Q: What does PET-OMat-S (machine-learned potential) give for PtCoSi2 (space group Pmc21) (remark: without LO-TO splitting)?
A: The highest-frequency Γ mode without LO–TO splitting is 408 cm⁻¹.

Task: estimate the r2SCAN result for a freestanding sheet of PtHfS2Se2.
Answer: average nearest-neighbour interatomic distance 2.466 Å, thickness between the outermost atoms 3.126 Å, length of lattice vector a 3.656 Å, cell length b 6.089 Å and average nearest-neighbor distance at the 6-coordinate Hf site 2.603 Å

Task: estimate the MACE-MPA-0 (machine-learned potential) result for ZrWSi2 (space group Pmc21).
Answer: atomic volume 15.8 Å^3/atom

Task: estimate the LDA result for WTi3O8 (space group C2/m) (+2% biaxial strain in the (001) plane, other dimensions held).
Answer: magnetization M 0.00 Bohr magnetons per atom

Q: What does MACE-MPA-0 (machine-learned potential) give for Ga2ZnSiO6 (space group I4/m)?
A: The E_form is -1.68 eV/atom.

Task: estimate the r2SCAN result for FeSr2O3F (space group P4/nmm) (alternating spin-up and spin-down (001) planes) (remark: doubtful).
Answer: density of states N(E) averaged over approximately EF ± 0.4 eV 0.139 states/eV per atom

Q: What does MACE-MPA-0 (machine-learned potential) give for Ge3N4 (space group I-43d) (biaxially strained by -2.25% in the (110) plane)?
A: The strain energy is 13.86 meV atom⁻¹ and the mean in-plane stress σ∥ (positive = tensile) is -8.600 GPa.

Q: What does SevenNet-l3i5 (machine-learned potential) give for Ti6ZrN7 (space group C2/m) (+1.5% (001) biaxial strain, out-of-plane dimension fixed)?
A: The strain energy is 8.815 meV atom⁻¹ and the mean in-plane stress σ∥ (positive = tensile) is 9.161 GPa.

Task: estimate the LDA result for Ni2PdPtGe4 (space group Pm).
Answer: length of lattice vector a 5.439 Å, cell length b 3.524 Å, lattice parameter c 5.964 Å, density 10.30 g/cm^3, average nearest-neighbour interatomic distance 2.369 Å and ∠(a, c) of the conventional cell 90.19 deg

Q: What does MACE-MPA-0 (machine-learned potential) give for MgZnZr2O6 (space group Cm)?
A: The atomic volume is 11.5 Å^3/atom.

Q: What does PBEsol give for RuCoSi4 (space group R-3m) (at 5 GPa)?
A: The density of states N(E) averaged over approximately EF ± 0.2 eV is 0.345 states/eV per atom.

Q: What does PET-MAD-S 1.6 (machine-learned potential) give for As2STe2 (space group R3m) (remark: doubtful: it includes the strain energy of another functional's geometry)?
A: The E_form is 0.06 eV/atom.